DFT results

Task: estimate the r2SCAN+rVV10//rev-vdW-DF2 result for H2O2/Rh(111) (remark: the same calculation in rev-vdW-DF2 missed its lab check; some starts fell apart, so it may be short-lived; the slab's lower magnetic state isn't used).
Answer: adsorption energy (negative if bound) -0.79 eV and formation energy (against H2O(g) and H2(g)) 2.84 eV